Calculated properties

[r2SCAN-D4//ωB97X-D3(BJ)] gas-phase dissociative electron attachment e⁻ + ZrMe3 → ZrMe2 + CH3⁻ (remark: not checked against measurements; a ground state's spin is unsure): E_th (thermochemical, 0 K) = 3.11 eV
[CCSD(T)//ωB97X-D3(BJ)] dissociative attachment (e + Ru(OAc) → OAc⁻ + Ru, gas phase) (remark: not checked against measurements; an atom's spin-orbit lowering may be too small): E_th (thermochemical, 0 K) = 0.44 eV
[r2SCAN-D4//ωB97X-D3(BJ)] gas-phase dissociative ionization e⁻ + Zr(vinyl)(OMe)3 → Zr(OMe)3 + C2H3⁺ + 2 e⁻ (remark: not checked against measurements): E_th (thermochemical, 0 K) = 11.93 eV
[B2GP-PLYP-D3(BJ)//ωB97X-D3(BJ)] the gas-phase dissociative ionization e⁻ + SnCl2(OMe) → SnCl(OMe)⁺ + Cl + 2 e⁻ (remark: not checked against measurements): E_th (thermochemical, 0 K) = 11.09 eV
[B2GP-PLYP-D3(BJ)//ωB97X-D3(BJ)] gas-phase dissociative ionization e⁻ + SiBr(OMe) → Si(OMe) + Br⁺ + 2 e⁻ (remark: not checked against measurements): E_th (thermochemical, 0 K) = 15.58 eV
[r2SCAN-D4//ωB97X-D3(BJ)] gas-phase dissociative electron attachment e⁻ + Te(SiMe3)Cl → Te(SiMe3)⁻ + Cl (remark: not checked against measurements): E_th (thermochemical, 0 K) = 0.45 eV
[CCSD(T)//ωB97X-D3(BJ)] gas-phase dissociative ionization e⁻ + SbH2(vinyl) → SbH(vinyl)⁺ + H + 2 e⁻ (remark: not checked against measurements): E_th (thermochemical, 0 K) = 10.50 eV
[CCSD(T)//ωB97X-D3(BJ)] gas-phase ion-pair formation e⁻ + Ga(vinyl) → Ga⁺ + C2H3⁻ + e⁻ (remark: not checked against measurements): E_th (thermochemical, 0 K) = 8.36 eV
[PBE0-D3(BJ)//ωB97X-D3(BJ)] dissociative ionization of gaseous SiCl(OSiH3) to SiCl⁺ + SiH3O + 2e⁻ by electron impact (remark: not checked against measurements): E_th (thermochemical, 0 K) = 12.70 eV
[r2SCAN-D4//ωB97X-D3(BJ)] gas-phase ion-pair formation e⁻ + WCl5(SMe) → WCl4(SMe)⁺ + Cl⁻ + e⁻ (remark: not checked against measurements): E_th (thermochemical, 0 K) = 6.55 eV
[B2GP-PLYP-D3(BJ)//ωB97X-D3(BJ)] gas-phase dissociative ionization e⁻ + TiCl4(PMe3) → TiCl4⁺ + PMe3 + 2 e⁻ (remark: not checked against measurements): E_th (thermochemical, 0 K) = 12.25 eV
[ωB97M-V//ωB97X-D3(BJ)] gas-phase dissociative electron attachment e⁻ + Hf(vinyl)Cl3 → Hf(vinyl)Cl2 + Cl⁻ (remark: not checked against measurements): E_th (thermochemical, 0 K) = 1.66 eV
[PBE0-D3(BJ)//ωB97X-D3(BJ)] gas-phase DEA pathway from SnH(OH)3 to the fragment anion OH⁻ and its neutral counterpart SnH(OH)2 (remark: not checked against measurements): E_th (thermochemical, 0 K) = 2.17 eV
[r2SCAN-D4//ωB97X-D3(BJ)] dissociative ionization of gaseous SiH3OO to O2⁺ + SiH3 + 2e⁻ by electron impact, parent molecule: silylperoxyl radical (remark: not checked against measurements): E_th (thermochemical, 0 K) = 14.27 eV
[B2GP-PLYP-D3(BJ)//ωB97X-D3(BJ)] gas-phase dissociative ionization e⁻ + V(NEtMe)4 → V(NEtMe)3 + NEtMe⁺ (rearranged) + 2 e⁻ (remark: not checked against measurements): E_th (thermochemical, 0 K) = 8.44 eV
[CCSD(T)//ωB97X-D3(BJ)] gas-phase reaction e + AlF2 → AlF + F⁺ + 2e (remark: not checked against measurements): E_th (thermochemical, 0 K) = 21.86 eV
[ωB97M-V//ωB97X-D3(BJ)] dissociative electron attachment to gas-phase InH(NH3) producing InH⁻ and NH3 (remark: not checked against measurements): E_th (thermochemical, 0 K) = 0.10 eV
[r2SCAN-D4//ωB97X-D3(BJ)] gas-phase dissociative ionization e⁻ + InMe2(NC4H8) → InMe2⁺ + NC4H8 + 2 e⁻, ligand: pyrrolidino (remark: not checked against measurements): E_th (thermochemical, 0 K) = 8.26 eV
[r2SCAN-D4//ωB97X-D3(BJ)] gas-phase dissociative electron attachment e⁻ + SiH3(NHtBu) → SiH3⁻ + NHtBu (remark: not checked against measurements): E_th (thermochemical, 0 K) = 2.50 eV
[r2SCAN-D4//ωB97X-D3(BJ)] H⁻ formation from CHF=CH by gas-phase DEA with C2HF as the neutral co-product, parent molecule: 2-fluorovinyl radical (remark: not checked against measurements): E_th (thermochemical, 0 K) = 1.64 eV
[PBE0-D3(BJ)//ωB97X-D3(BJ)] gas-phase dissociative ionization e⁻ + YEtCl2 → YEtCl⁺ (rearranged) + Cl + 2 e⁻ (remark: not checked against measurements): E_th (thermochemical, 0 K) = 11.16 eV
[PBE0-D3(BJ)//ωB97X-D3(BJ)] gas-phase negative ion formation via e⁻ + FeF(CO)3 → Fe(CO)3 + F⁻ (remark: not checked against measurements; a ground state's spin is unsure): E_th (thermochemical, 0 K) = 1.12 eV
[ωB97M-V//ωB97X-D3(BJ)] Br⁻ formation from gaseous PdBr2 by electron-induced ion-pair dissociation, leaving PdBr⁺ (remark: not checked against measurements): E_th (thermochemical, 0 K) = 7.60 eV
[B2GP-PLYP-D3(BJ)//ωB97X-D3(BJ)] gas-phase dissociative electron attachment e⁻ + Zn(allyl)Cl → ZnCl + allyl⁻ (remark: not checked against measurements): E_th (thermochemical, 0 K) = 2.01 eV